Crystal	Space group	System	Method	Remark	Result
Y2H2BrI3	P3m1, No. 156	-	TASK	-	computed largest energy gap near the Fermi level 4.048 eV; computed ε(lowest unoccupied) − ε(highest occupied) 4.048 eV
Pd14CuBi intermetallic	Amm2, No. 38	neutral Bi-on-Pd antisite (site 7 of 7), 32-atom cell	r²SCAN	-	density of states within about 0.4 eV of the Fermi energy 1.120 states/eV per atom
BiSc4SbS2	C2/c, No. 15	-	r²SCAN	-	density of states within about 0.4 eV of the Fermi energy 0.479 states/eV per atom; alloy formation enthalpy from the Pmmn parent compounds Sc2SbS and Sc2BiS 1.522 meV atom⁻¹
rubidium potassium cobalt hydride (Rb2KCoH6)	Fm-3m, No. 225	-	HSE06	-	formation energy per atom -0.3 eV per atom
Cd2HgS2Se	Cmc21	(100) surface, 18.9 Å film	HSE06	-	surface formation energy 0.3 J m⁻²
ordered GaP0.75Sb0.25	P3m1, No. 156	neutral vacancy on the P sublattice (site 3 of 3), 32-atom cell	PBE0	-	computed largest energy gap near the Fermi level 0.323 eV; computed ε(lowest unoccupied) − ε(highest occupied) 0.000 eV
cesium lithium aluminum chloride (Cs2LiAlCl6)	P-3m1, No. 164	Sn dopant on an Al site, 25% Sn	HSE06	-	computed largest energy gap near the Fermi level 2.915 eV; computed ε(lowest unoccupied) − ε(highest occupied) 1.044 eV; net spin magnetic moment per cell 1 Bohr magnetons; maximum spin magnetic moment on a single atom 0.310 Bohr magnetons
SrPd3Ga intermetallic	P4/nmm, No. 129	-	PBEsol	-	R(589 nm) 58.70 %; real part of the complex refractive index at 589 nm 2.039; real part of the complex refractive index at 193 nm 1.069; k at 193 nm 1.099
ZrAuCu intermetallic	P-6m2, No. 187	Zn dopant on a Cu site, 1 in 12	PBEsol	-	density of states within about 0.4 eV of the Fermi energy 0.572 states/eV per atom
cesium tantalum oxide (Cs3TaO4)	I-42m, No. 121	(100) surface, 12.2 Å film	HSE06	-	EA 1.3 eV
yttrium zirconium nitride (YZrN2)	P4/mmm, No. 123	(110) surface, 4.7 Å film	PBEsol	-	density of states within about 0.2 eV of the Fermi energy 0.427 states/eV per atom
Ca2Ag intermetallic	I4/mcm, No. 140	-	PET-OMAD-S (machine-learned potential)	-	C44 15.68 GPa; ν_VRH 0.270; polycrystalline P-wave velocity 3.810 km/s; polycrystalline shear wave velocity 2.138 km/s; Debye temperature derived from elastic moduli 229.1 K
Rh3Al	P4/mbm	neutral Rh vacancy (13-fold site), 32-atom cell	r²SCAN	-	average outward displacement of the defect's nearest neighbors -0.037 Å; maximum atomic displacement in the host lattice 0.099 Å
NaPSe3	P-1, No. 2	-	PET-OMat-S+D3(BJ) (machine-learned potential)	-	formation energy per atom -0.4 eV per atom
hafnium titanium germanide (HfTiGe)	P4/nmm, No. 129	neutral Ti-on-Hf antisite, 24-atom cell	HISS	-	density of states within about 0.4 eV of the Fermi energy 0.554 states/eV per atom
GaInB2As4	P1, No. 1	neutral Ga-on-In antisite, 32-atom cell, from the pure elements	PBEsol	-	defect formation enthalpy ΔH_f -0.6 eV
ZrCl2I2	P2/c	-	r2SCAN+D3(BJ)	-	unit-cell parameter a 6.439 Å; unit cell dimension b 8.889 Å; c-axis length 6.231 Å
potassium indium sulfide (KInS)	Cmcm, No. 63	(001) surface, 15.0 Å film	HISS	-	computed direct gap E_g,dir 1.198 eV
MgYCu2 intermetallic	Fm-3m, No. 225	La dopant on an Y site, 1 in 8	HSE06	-	ΔE_sub 0.2 eV
mercury phosphide (HgP2)	Pna21, No. 33	Cd dopant on a Hg site, 12.5% Cd	HSE06	-	unit-cell parameter a 9.863 Å; unit cell dimension b 5.436 Å; c-axis length 5.169 Å; mean dopant-site bond length (CN = 4) 2.583 Å; volumetric strain based on volume per atom 0.230 %
Rh8Pd intermetallic	I4/mmm, No. 139	-	PBEsol	-	density of states within about 0.2 eV of the Fermi energy 1.422 states/eV per atom; shear modulus (VRH average) 155.9 GPa; Young's modulus (Voigt–Reuss–Hill average) 395.2 GPa; C11 510.4 GPa; C12 134.3 GPa; C13 205.9 GPa
PdAu4Ag4 intermetallic	I4/mmm, No. 139	(001) surface, 8.0 Å film	HSE06	doubtful: it includes the strain energy of another functional's geometry	surface formation energy 1.0 J m⁻²
HgCd2STe2	I-4m2, No. 119	neutral Cd-on-Te antisite, 30-atom cell	HISS	-	computed largest energy gap near the Fermi level 0.715 eV; computed ε(lowest unoccupied) − ε(highest occupied) 0.713 eV
ordered Hf0.5Ti4.5Ge3	P312, No. 149	As dopant on a Ge site, 1 in 12	HSE06	-	ΔE_sub -0.7 eV
iron rhodium silicide (FeRh4Si2)	R-3m, No. 166	(10-11) surface, 3.5 Å film	PBEsol	-	magnetic moment per atom 0.7 μ_B/atom
AlGeO3 (10-10)	P-31m, No. 162	12.6 Å film	WC	-	computed direct gap E_g,dir 3.083 eV
RhBi2 intermetallic	P21/c, No. 14	(010) surface, 6.8 Å film	PBEsol	-	surface formation energy 0.9 J m⁻²
gold aluminum sulfide (AuAlS2)	P2/c, No. 13	(110) surface, 9.4 Å film	LDA	-	EA 4.8 eV
NbRb2F2Br4	C2/m, No. 12	-	PET-MAD-S 1.6 (machine-learned potential)	-	formation energy per atom -2.2 eV per atom
Sr2Cu intermetallic	I4/mcm, No. 140	(100) surface, 11.4 Å film	PBEsol	-	density of states within about 0.2 eV of the Fermi energy 0.743 states/eV per atom
TaRuCoGa	F-43m	neutral Ru vacancy, 32-atom cell	PBEsol	-	density of states within about 0.4 eV of the Fermi energy 0.577 states/eV per atom; spin polarisation of the electronic states near the Fermi level 37.87 %; net spin magnetic moment per cell 5.849 Bohr magnetons; maximum spin magnetic moment on a single atom 0.774 Bohr magnetons
ordered ZnS0.25Se0.75	I-42m, No. 121	neutral vacancy on the Se sublattice (site 2 of 2), 32-atom cell, from the pure elements	LAK	doubtful: it includes the strain energy of another functional's geometry	defect formation enthalpy ΔH_f 3.5 eV